Calculated properties

Calculations on the third transition state in the aqueous cleavage of the Si-H bond of Si(SiH3)(SnH3)(OH)-H (a cluster model of SiGeSn) by OH⁻ (3 further explicit waters, etchant at 1 mol/L, associative path; at this point: H transfer) with ωB97M-V/SMD//B3LYP-D4 yield an IAO net charge q(Si) of the central atom of 1.04 e and a net atomic charge of the leaving H from IAO population analysis of -0.42 e.
Calculations on an In atom (with a share of the trapped electrons; neighbours O at 2.20, 2.21, 2.31, 2.34 and 2.39 Å; nearest metal Zn at 2.95 Å; 2.98 Å from the defect) at interstitial H (charge -1; as a hydroxyl; nearest metals Zn at 2.4 Å, Zn at 2.4 Å, Zn at 2.5 Å, Ga at 2.8 Å and In at 3.0 Å) in amorphous phase of In-Ga-Zn-O with 1:1:2 cation stoichiometry with HSE06 ΔSCF on r2SCAN geometries (remark: not checked against measurements; a learned potential made the glass; it may ionize in a larger cell; metals trap two of the electrons, and in HSE06 such forms are almost never as stable as charge +1; without the cell's charged background, about 0.2 eV higher per unit of positive charge) yield an E_B(In 3d) − ⟨E_B(In 3d, defect-free film)⟩ of -0.38 eV.
With RPBE//r2SCAN+rVV10, we obtain for the reaction Al* + F* + Si(CH3)3(OCH3)(g) → Al(OCH3)* + SiF(CH3)3(g) at a top Al atom (originally bonded to 4 F and 2 O) on amorphous form of AlOF (on a reconstructed surface, cell area 1.39 nm²) (remark: not checked against measurements; one site of one small amorphous model) a reaction energy of ligand uptake of -0.29 eV.
With optB88-vdW//rev-vdW-DF2, we obtain for *BH2F → *BH2 + *F over Mo(111) (remark: the same calculation in rev-vdW-DF2 missed its lab check) an activation energy from the adsorbed reactant of 0.09 eV and a transition-state energy relative to the gas-phase reactant of -1.72 eV.